[PBEsol] wurtzite GaN with 33.3% Y on the cation sublattice, (0001) film at -2% biaxial strain, one quasi-random Ga32Y16N48 cell, uniform polarization reversal through the layered hexagonal structure (remark: not checked against measurements): switching barrier = 382.1 meV per formula unit, energy of the reversed state relative to the start, with the dopants left in place = 1.5 meV per formula unit
[rev-vdW-DF2//r2SCAN+rVV10] bare WC(0001), ending in W, etch step CH3F(g) → CH2 (on 3 W) + F (on 1 W) + H (on 3 W) (CH3F breaking its C-F bond), 0.88 nm² cell (remark: not checked against measurements; the saddle may be that of another motion): activation barrier (from the adsorbed state) = 0.79 eV, transition-state energy (relative to the separated reactants) = 0.44 eV, reverse barrier = 3.07 eV, overall barrier (largest rise from any state to a later one) = 0.79 eV
[r2SCAN+rVV10//rev-vdW-DF2] formation of 2 carbon adatoms from surface-bound C2 on the Si-terminated (110) facet of Mo₃Si (remark: the same calculation in rev-vdW-DF2 missed its lab check): activation barrier from the adsorbed reactant = 1.89 eV
[r2SCAN on r2SCAN+rVV10 geometries] hydroxylated wurtzite ZnO(0001) (5.6 bridging OH/nm²), reacted acetic acid (split into C2H3O2 (on Zn) and H (on O)), coverage 0.92 per nm² (remark: the slab has an unscreened polarization field; other products may be lower): shift of the vacuum level by the adsorbate (relative to the adsorbate-free surface) = 0.62 eV
[rev-vdW-DF2] Me-amd/Al₃Sc(111) (Al/Sc-terminated), 1.16 nm² cell, Me-amd: N,N'-dimethylacetamidinate (remark: not checked against measurements): mean formation energy per adsorbate (0.9 per nm², against CH4(g), NH3(g) and H2(g)) = 2.73 eV, mean formation energy per adsorbate (1.7 per nm², against CH4(g), NH3(g) and H2(g)) = 2.70 eV, mean formation energy per adsorbate (2.6 per nm², against CH4(g), NH3(g) and H2(g)) = 2.75 eV, mean formation energy per adsorbate (3.4 per nm², against CH4(g), NH3(g) and H2(g)) = 3.10 eV
[optB88-vdW//rev-vdW-DF2] the reaction Ru(EtCp)(dmpd)* → Ru(CH3C(CH)CHC(CH2)CH3)(EtCp)* + H* on Ru(0001) precovered with 7.5 NH per nm², 1.59 nm² cell, dmpd: 2,4-dimethylpentadienyl (remark: the same calculation in rev-vdW-DF2 missed its lab check on clean surfaces' barriers): activation barrier from the adsorbed reactant = 0.88 eV
[r2SCAN+rVV10] model native oxide of Mo: a-MoO₃, 4.1 OH nm⁻², reaction O-H* + MoO2(acac)2 → O-MoO(OH)(acac)2* (MoO2(acac)2 = bis(acetylacetonato)dioxomolybdenum), 1.46 nm² cell (remark: this method missed its lab check on barriers; from a constrained structure, not a true saddle; one patch of a glass that a learned potential made): activation barrier (from the adsorbed state) = 0.81 eV, transition-state energy (relative to the separated reactants) = -0.94 eV
[rev-vdW-DF2] adsorbed CH₂C(O)CH₂O on Cu(111): shortest bond from adsorbate C to surface Cu = 2.22 Å, shortest bond from adsorbate O to surface Cu = 1.99 Å, longest C-H bond length within the adsorbate = 1.10 Å, longest C-C bond length within the adsorbate = 1.52 Å, longest C-O bond length within the adsorbate = 1.43 Å